Computed values

compound	space group	method	result
Pb3Mn2PaO9	P-3m1	r²SCAN+U	Mn magnetic moment 3.04 μB
orthorhombic Ni$_{14}$IrGa	No. 38	r²SCAN	Ir magnetic moment 0.42 μB